First-principles data

Q: What does r2SCAN+rVV10//rev-vdW-DF2 give for gaseous Au2(C10H17N2)2 in the saturated vapor over solid Au2(C10H17N2)2 (C10H17N2 has SMILES CC1(C)CC2CC(C)(C)[N-]C2=N1) (molecular crystal, space group Pbca, 4 formula units per primitive cell) (remark: the same calculation in rev-vdW-DF2 missed its lab check on differences between like compounds; melting and decomposition are ignored)?
A: The mole fraction (at the temperature where the vapor pressure is 1 Torr) is 1.

Q: What does HSE give for the arsenic–platinum complex (As_Si–Pt_Si) in elemental silicon (energetically preferred configuration in each charge state)?
A: The transition level above valence band (+1/0) is 0.61 eV, the pressure coefficient of the transition level's height above the valence band (+1/0) is 2 meV/GPa and the pressure coefficient of the transition level's depth below the conduction band (+1/0) is -20 meV/GPa.

Q: What does LC-ωPBE-D3(BJ)/SMD//B3LYP-D4 give for the combined attack of H3PO4(aq) and H3O⁺(aq) that cleaves the Si–N bond in silicon nitride modeled as the cluster Si(OH)3-NHSi(OH)3 (3 additional explicit water molecules, 1 M preassociated etchant, associative pathway) (remark: this method missed its lab check)?
A: The Gibbs energy of the reactant complex relative to the separated reactants (25 °C) is 15.6 kJ/mol, the Gibbs energy of the first transition state relative to the separated reactants (Si-O forms, 25 °C) is 50.7 kJ/mol, the Gibbs energy of the intermediate relative to the separated reactants (adduct, 25 °C) is 0.8 kJ/mol, the Gibbs energy of the second transition state relative to the separated reactants (Si-N breaks, 25 °C) is 21.3 kJ/mol and the Gibbs energy of the product complex relative to the separated reactants (25 °C) is -53.6 kJ/mol.

Task: estimate the HSE result for a regular C-O bond near the interface of SiO2 on 4H-SiC(1-100) (0.4 Å into the amorphous SiO2 from interface 1, total charge 0, reaction: C-O + H2O → C-OH + H-O) (remark: one path at one site in one model; may include a change elsewhere in the stack; the reactants have a lower arrangement; not checked against measurements).
Answer: energy of the initial state relative to the neutral site alone and H2O in the gas 0.67 eV